First-principles data

| Crystal | Space group | System | Method | Formation energy [eV per atom] |
|---|---|---|---|---|
| CrMn2Pd | P4/mmm, #123 | - | r2SCAN | -0.27 |
| Cr3Ni3Pd | Amm2 | - | r2SCAN | -0.01 |
| Mo2ReC3 | P-62m, #189 | - | r2SCAN | -0.11 |
| TbZrVO6 | P-1, #2 | non-spin-polarized | r2SCAN | -3.40 |